First-principles data

Crystal & System & Theory & Distance between the Mo-Mo neighbours that the load stretches most (at 0% strain) [Å] & max. cavity radius r$_{max}$ (to nearest nucleus, ε = 0%) [angstrom] \\
\hline
Re substituting for Mo at the Σ9 (114)[1-10] symmetric tilt grain boundary in bcc Mo & one Re atom per 0.21 nm² of boundary, pulled along its normal at 0 K with the lateral lattice held, 36-site bicrystal 4.5 Å across at its narrowest with boundaries 14 Å apart, strain counted from the clean bicrystal's length & DFT-r2SCAN & 3.11 & 2.1 \\